Computed values

compound, symmetry, functional, Re εr at 633 nm wavelength, imaginary part of the dielectric function at 633 nm
Ag2AuSn intermetallic, I-4m2, r²SCAN, -13, 19
scandium palladium indium germanide (Sc3PdIn3Ge2), P-62m, r²SCAN, 6.8, 23
Zr4Ru7Ge6, Im-3m, r²SCAN, 23, 37
Nb3VMn2 intermetallic, P4/mmm, r²SCAN, 2.8, 32